Calculated properties

compound & symmetry & system & functional & result & lab value \\
\hline
tetragonal BaIr$_{2}$C & P4/mmm & - & r²SCAN & density 10.63 g/cm³; energy above competing phases 139 meV/atom; cohesive energy 6.11 eV/atom; states at Fermi level 0.42 per eV per atom & - \\
monoclinic HgCo$_{12}$Si$_{16}$O$_{41}$Cl$_{8}$ & Cm & - & r²SCAN+U+rVV10 & density 3.68 g/cm³; energy above competing phases 26 meV/atom & - \\
cubic Os$_{3}$Ga$_{2}$As$_{5}$ & I-43m & - & r²SCAN & density 10.90 g/cm³; energy above competing phases 149 meV/atom; cohesive energy 4.60 eV/atom & - \\
tetragonal Sr$_{2}$LaAl$_{2}$O$_{7}$ & I4/mmm & - & r²SCAN & density 5.53 g/cm³; energy above competing phases 36 meV/atom; cohesive energy 6.09 eV/atom; states at Fermi level 0.46 per eV per atom & - \\
LaBiOSe2 & P4/nmm & - & optB86b-vdW & density 6.93 g/cm³; energy above competing phases 7 meV/atom & - \\
rhombohedral La$_{2}$GeS & R-3m & - & r²SCAN & density 5.55 g/cm³; energy above competing phases 35 meV/atom; cohesive energy 5.39 eV/atom; states at Fermi level 0.21 per eV per atom & - \\
triclinic TlZn$_{8}$Te$_{6}$Se$_{3}$ & P1 & no spin & r²SCAN+rVV10 & density 5.86 g/cm³; cohesive energy 2.70 eV/atom & - \\
tetragonal Cu$_{4}$NiAl$_{3}$S$_{8}$ & P-4 & - & r²SCAN & density 3.73 g/cm³; energy above competing phases 11 meV/atom; cohesive energy 4.23 eV/atom & - \\
CaRhSi & P4/nmm & - & r²SCAN & density 4.85 g/cm³; cohesive energy 4.96 eV/atom; states at Fermi level 0.452 per eV per atom & - \\
rhombohedral SrCa$_{3}$Ni$_{13}$ & R3m & - & r²SCAN & density 6.42 g/cm³; energy above competing phases 66 meV/atom; cohesive energy 4.06 eV/atom; states at Fermi level 0.73 per eV per atom & - \\
Ba5Sc2NbO9Br2 & P4mm & - & r²SCAN+rVV10 & density 5.75 g/cm³; energy above competing phases 35 meV/atom; cohesive energy 6.12 eV/atom; states at Fermi level 0.11 per eV per atom & - \\
cubic Sr$_{4}$SiP$_{4}$ & P-43n & - & r²SCAN+rVV10 & density 3.49 g/cm³; energy above competing phases -59 meV/atom; cohesive energy 4.21 eV/atom & - \\
Zr5RuSb2 & I4/mcm & - & r²SCAN & density 7.66 g/cm³; energy above competing phases 74 meV/atom; cohesive energy 5.64 eV/atom; states at Fermi level 0.96 per eV per atom & - \\
hexagonal Ge$_{2}$Nb$_{9}$S$_{6}$ & P-62m & - & PBEsol & density 6.34 g/cm³; energy above competing phases 55 meV/atom; states at Fermi level 0.57 per eV per atom & - \\
monoclinic Fe$_{2}$O$_{3}$ & C2/m & - & r²SCAN & density 3.89 g/cm³; energy above competing phases 89 meV/atom & Fe2O3 (trigonal, R-3c): density = 5240 kg/m³ (293 K) \\
Ti5Al3N3 & P3m1 & - & r²SCAN+rVV10 & density 4.31 g/cm³; energy above competing phases 61 meV/atom; cohesive energy 5.87 eV/atom; states at Fermi level 0.53 per eV per atom & - \\